According to r²SCAN+rVV10, P63mc ZnO(0001)A on F-43m BP(111)B has an ideal work of separation of 3.81 J/m2, a minimum atom–atom distance between film and substrate of 1.51 angstrom and an interfacial dipole of -2.03 eV. According to r²SCAN+rVV10, bcc Li(110) grown on tetragonal TiSb2(110) has an ideal work of separation of 1.81 J/m2, a minimum atom–atom distance between film and substrate of 2.63 angstrom and a work function difference (Li minus TiSb2) of -1.45 eV. At the r²SCAN+rVV10 level, tetragonal CuAl2(101) grown on orthorhombic SrSn(001) shows an ideal work of separation of 1.51 J/m2, a minimum atom–atom distance between film and substrate of 2.58 angstrom and a work function difference (CuAl2 minus SrSn) of 1.25 eV. According to r²SCAN+rVV10, orthorhombic LaAsTe(001) grown on trigonal Ag2BaS2(0001) has an ideal work of separation of 1.17 J/m2, a minimum atom–atom distance between film and substrate of 2.50 angstrom and an interfacial dipole of -0.292 eV. According to r²SCAN+rVV10, SiO2(100) (I-42d) grown on cubic MgS(100) has an ideal work of separation of 0.419 J/m2, a minimum atom–atom distance between film and substrate of 1.91 angstrom and an interfacial dipole of 0.771 eV. At the r²SCAN+rVV10 level, hexagonal AuSn(10-10) grown on trigonal Ag2F(10-10) shows an ideal work of separation of 1.54 J/m2, a minimum atom–atom distance between film and substrate of 2.14 angstrom and a work function difference (AuSn minus Ag2F) of -0.579 eV. According to r²SCAN+rVV10, cubic FeNi3(111) grown on hexagonal Mg(0001) has an ideal work of separation of 2.72 J/m2, a minimum atom–atom distance between film and substrate of 2.49 angstrom and a work function difference (FeNi3 minus Mg) of 1.36 eV. According to r²SCAN+rVV10, rhombohedral KLaO2(0001) grown on wurtz-stannite Cu2MgSiS4(010) has an ideal work of separation of 0.213 J/m2, a minimum atom–atom distance between film and substrate of 3.40 angstrom and an interfacial dipole of -1.43 eV. At the r²SCAN+rVV10 level, tetragonal PbTiO3(100) grown on hexagonal Sr3GaN3(10-11) shows an ideal work of separation of 1.62 J/m2, a minimum atom–atom distance between film and substrate of 1.80 angstrom and an interfacial dipole of 2.50 eV. At the r²SCAN+rVV10 level, rhombohedral NaNO3(10-14) grown on wolframite InNbO4(110) shows an ideal work of separation of 0.728 J/m2, a minimum atom–atom distance between film and substrate of 2.25 angstrom and an interfacial dipole of -1.36 eV. According to r²SCAN+rVV10, I4/mmm Rb2CaH4(001) on P63/mmc MoS2(0001) has an ideal work of separation of 0.247 J/m2, a minimum atom–atom distance between film and substrate of 3.27 angstrom and an interfacial dipole of -0.856 eV. At the r²SCAN+rVV10 level, hexagonal NiSb(10-10) grown on tetragonal ZrO2(001) (remark: this method failed a lab check: work of separation) shows an ideal work of separation of 0.283 J/m2.